Fe4WV5 (P4/mmm, tetragonal); TM (remark: doubtful: it includes the strain energy of another functional's geometry); formation energy: -0.09 eV atom⁻¹
MgScGa6 (P4/mmm); GGA-PBEsol; formation energy: -0.30 eV atom⁻¹
Pb3Ru2La3 (C2/m, monoclinic); r2SCAN+SOC; formation energy: -0.56 eV atom⁻¹
RbSrCl3 (R-3); r2SCAN+D3(BJ) (remark: doubtful: it includes the strain energy of another functional's geometry); formation energy: -2.62 eV atom⁻¹
CoMnSe2 (P-4m2, tetragonal); DFT-LDA (remark: doubtful: it includes the strain energy of another functional's geometry); formation energy: -0.23 eV atom⁻¹
ordered Ga0.2Al0.8As0.4Sb0.6 (I-4m2, tetragonal); r²SCAN; formation energy: -0.34 eV atom⁻¹
VAl4 (Im-3m); GGA-PBEsol; formation energy: 0.18 eV atom⁻¹
ordered In0.8Ga0.2Sb (R-3m, rhombohedral); MACE-MPA-0 (machine-learned potential); formation energy: 0.01 eV atom⁻¹
CuAgCo2 (P4mm, tetragonal); HSE (remark: doubtful: it includes the strain energy of another functional's geometry); formation energy: 0.15 eV atom⁻¹
TlInBr6 (R-3, rhombohedral); GGA-PBEsol; formation energy: -0.75 eV atom⁻¹
PtCuMnMg (F-43m, cubic); HSE (remark: not the ground state); formation energy: -0.52 eV atom⁻¹
In2Au4SbBi (Cccm, orthorhombic); rMS-RPBEl (remark: doubtful: it includes the strain energy of another functional's geometry); formation energy: -0.10 eV atom⁻¹
BeZn6Te7 (R3); HSE; formation energy: -0.59 eV atom⁻¹
SnHgAg2S2Te2 (C2, monoclinic); DFT-LDA (remark: doubtful: it includes the strain energy of another functional's geometry); formation energy: -0.16 eV atom⁻¹
YOI (P4/nmm); HSE06+D3(BJ) (remark: doubtful: it includes the strain energy of another functional's geometry); formation energy: -3.14 eV atom⁻¹
Cu5Co6Nb (Cmmm, orthorhombic); SevenNet-l3i5 (machine-learned potential); formation energy: 0.06 eV atom⁻¹
NiGe2P3 (Cm); PET-OMat-S (machine-learned potential); formation energy: -0.14 eV atom⁻¹
ordered LaIr2Ge0.5Si1.5 (P-4m2, tetragonal); GGA-PBEsol; formation energy: -1.00 eV atom⁻¹
Re2LaB2 (I4/mmm, tetragonal); SCAN (remark: doubtful: it includes the strain energy of another functional's geometry); formation energy: -0.21 eV atom⁻¹
TiCo2CuAl2 (Amm2); DFT-LDA (remark: doubtful: it includes the strain energy of another functional's geometry); formation energy: -0.50 eV atom⁻¹
Li2N2C2SO (Pm, monoclinic); SevenNet-l3i5+D3(BJ) (machine-learned potential); formation energy: -0.73 eV atom⁻¹
RuGe (Pnma, orthorhombic); PET-MAD-S 1.6 (machine-learned potential); formation energy: -0.23 eV atom⁻¹
GeAs4S7 (P-3m1); HSE (remark: doubtful: it includes the strain energy of another functional's geometry); formation energy: 0.01 eV atom⁻¹
LaPtSbO6 (P-31m); BEEF-vdW; formation energy: -1.79 eV atom⁻¹
In4AuCoLa12 (P-62m, hexagonal); GGA-PBEsol; formation energy: -0.37 eV atom⁻¹
AlW2ZrC2 (P63/mmc, hexagonal); GGA-PBEsol; formation energy: -0.39 eV atom⁻¹
SnPbS2 (P4/mmm, tetragonal); r²SCAN; formation energy: -0.54 eV atom⁻¹
CdBeSiO4 (I-4, tetragonal); RPA@r2SCAN; formation energy: -2.58 eV atom⁻¹
Li4BaAs2 (R-3m, rhombohedral); SCAN+rVV10; formation energy: -0.98 eV atom⁻¹
In4NP2As (P3m1); GGA-PBEsol; formation energy: -0.01 eV atom⁻¹
Cu5Al (P2/m, monoclinic); HSE (remark: doubtful: it includes the strain energy of another functional's geometry); formation energy: -0.09 eV atom⁻¹
Au2Ti (P6/mmm, hexagonal); OFR2; formation energy: -0.34 eV atom⁻¹